Simulation summary

## AgGeSiP3 (Cm), conduction electrons
r2SCAN + SOC results
remark: The undoped crystal's own electrons and holes change the coefficient by 10 μV/K or more up to 10²⁰ per cm³ at 300 K, up to 10²⁰ at 600 K and up to 10²⁰ at 900 K, and the second set's often at heavier doping and lower temperature too. Those values hang on the overlap, and on giving electrons and holes the same relaxation time. r2SCAN can close a real gap. HSE06 gives these bands a gap of 0.31 eV
max. power factor/τ (T = 300 K): 13 ×10¹⁰ W/(m K² s)
max. power factor/τ (T = 600 K): 50 ×10¹⁰ W/(m K² s)
max. power factor/τ (T = 900 K): 91 ×10¹⁰ W/(m K² s)

## CaBi2O5 (Cmcm), conduction electrons
r2SCAN + SOC results
remark: The undoped crystal's own electrons and holes change the coefficient by 10 μV/K or more up to 10²¹ per cm³ at 300 K, up to 10²¹ at 600 K and up to 10²¹ at 900 K, and the second set's often at heavier doping and lower temperature too. Those values hang on the overlap, and on giving electrons and holes the same relaxation time. r2SCAN can close a real gap. HSE06 gives these bands no gap
max. power factor/τ (T = 300 K): 0.13 ×10¹⁰ W/(m K² s)
max. power factor/τ (T = 600 K): 0.39 ×10¹⁰ W/(m K² s)
max. power factor/τ (T = 900 K): 0.62 ×10¹⁰ W/(m K² s)

## CuCdGaS3 (Cm), electrons
r2SCAN + SOC results
remark: The undoped crystal's own electrons and holes change the coefficient by 10 μV/K or more up to 10¹⁸ per cm³ at 900 K, and the second set's often at heavier doping and lower temperature too. Those values hang on the gap, and on giving electrons and holes the same relaxation time. r2SCAN usually makes a gap too narrow. HSE06 gives these bands a gap of 1.42 eV
max. power factor/τ (T = 300 K): 1.5 ×10¹⁰ W/(m K² s)
max. power factor/τ (T = 600 K): 4.1 ×10¹⁰ W/(m K² s)
max. power factor/τ (T = 900 K): 7.8 ×10¹⁰ W/(m K² s)

## MgAl2Te2Se2 (C2), electrons
HSE06 + SOC results
maximum power factor per unit relaxation time (PF/τ) for Seebeck magnitudes ≥ 100 μV/K at 300 K: 2.4 ×10¹⁰ W/(m K² s)
maximum power factor per unit relaxation time (PF/τ) for Seebeck magnitudes ≥ 100 μV/K at 600 K: 8.4 ×10¹⁰ W/(m K² s)
maximum power factor per unit relaxation time (PF/τ) for Seebeck magnitudes ≥ 100 μV/K at 900 K: 40 ×10¹⁰ W/(m K² s)